First-principles data

adsorbate-free Ru (0001) facet, O atom (bonded to C, and to Ru of the surface; one of 2 alike) of intact adsorbed RuCpEt(CO)2, coverage 0.99 per nm²
functional: r²SCAN+rVV10
remark: at best metastable, as a reacted form is lower
length of the O–C bond: 1.25 Å
interatomic distance of the O-Ru bond (adsorbate to substrate): 2.13 Å
vertical distance above the highest heavy atom of the adsorbate-free surface: 2.1 Å

bare TiN(100) surface, O atom (bonded to C and Al, and to Ti of the surface) of intact adsorbed AlMe2(OiPr), coverage 0.86 per nm²
functional: r²SCAN+rVV10
length of the O–C bond: 1.42 Å
length of the O–Al bond: 1.79 Å
interatomic distance of the O-Ti bond (adsorbate to substrate): 2.10 Å
vertical distance above the highest heavy atom of the adsorbate-free surface: 2.0 Å